Simulation summary

Formula & Symmetry & System & Theory & Remark & Result \\
\hline
4H-silicon carbide & - & Mg–Ti defect pair (Mg$_{Si}$–Ti$_{Si}$), both defects at cubic (k) sites of the Si sublattice, net magnetic moment 1 μB when the charge is -1 and 0 μB when it is -2 & hybrid DFT (HSE06) & such barriers missed their lab check, and real ones can be far lower & classical capture barrier from the configuration-coordinate curves (electron capture at charge -1) 1.48 eV; Marcus capture barrier (electron capture at charge -1) 1.89 eV; Marcus capture barrier (hole capture at charge -2) 0.37 eV \\
m-hafnia & - & Sr–Li defect pair (Sr$_{Hf}$–Li$_{i}$), total spin moment of 1 μB in the +2 charge state and 0 μB in the +1 charge state & DD-r2SCAN & the host also self-traps holes; from an extrapolated curve; such barriers missed their lab check, and real ones can be far lower & classical capture barrier from the configuration-coordinate curves (hole capture at charge +1) 0.04 eV; Marcus capture barrier (hole capture at charge +1) 0.05 eV \\
beta-Ga2O3 & C2/m & N on O's site next to a vacancy of O, on the O site with 4 Ga neighbours at a mean 2.01 Å and the O site with 3 Ga neighbours at a mean 1.87 Å, net spin 1 μB at charge 0 and 0 μB at charge -1, in a metastable form at charge 0 & hybrid DFT (HSE06) & one charge is never the lowest (negative U); the host also self-traps holes; from an extrapolated curve; such barriers missed their lab check, and real ones can be far lower & classical capture barrier from the configuration-coordinate curves (hole capture at charge -1) 0.39 eV \\
rutile (titanium dioxide) & - & Tc substituting for Ti (Tc$_{Ti}$), total spin moment of 3 μB in the 0 charge state and 2 μB in the -1 charge state & DD-r2SCAN & depends on the cell's size; the host also self-traps holes; such barriers missed their lab check, and real ones can be far lower & classical capture barrier from the configuration-coordinate curves (hole capture at charge -1) 1.37 eV \\